{"compound": "interstitial H near the interface of SiO2 on 4H-SiC(11-20)", "system": "1.8 Å into the amorphous SiO2 from interface 1, bonded to 1 O at charge +1, bonded to 1 O at charge -1", "method": "TASK", "remark": "one site in one model; shallow levels aren't counted; its rebonding leaves an atom further out short of a bond; the defect moves or rebonds away from this site; the H stays a proton, with its electrons on the stack's own atoms; its depth differs with its charge", "stable charge state q at EF = EV (4H-SiC) [e]": 1, "lowest-formation-energy charge state at the 4H-SiC conduction band minimum [e]": -1}